First-principles data

formula & symmetry & functional & G [GPa] & Young's modulus [GPa] \\
\hline
MoSCl & F-43m, cubic & r²SCAN & 40 & 99 \\
ScPt4Al & I4/mmm & r²SCAN & 86 & 226 \\
CrSiO2F2 & Cmcm & r²SCAN+rVV10 & 21 & 57 \\
α-CdSO4 & Pmn21 & r²SCAN & 29.2 & 77 \\
elpasolite Cs$_2$NaBiCl$_6$ & - & r²SCAN+rVV10 & 13 & 33 \\
La$_2$Ni$_2$Zn & Immm, orthorhombic & r²SCAN & 19 & 53 \\
BaAu$_2$SnSe$_4$ & I222, orthorhombic & r²SCAN+rVV10 & 11 & 30 \\
KCoO$_2$ & P4/nmm, tetragonal & r²SCAN+U & 20 & 56 \\